Computed values

AgAu₂RbSe₂ (C2/m) / HSE06 / theoretical lowest direct bandgap: 2.618 eV
Au₂Ge₂Y (I4/mmm), at a pressure of 9 GPa / r2SCAN / minimum optical phonon frequency ω_min at the Γ point (imaginary modes negative): 38.79 cm^-1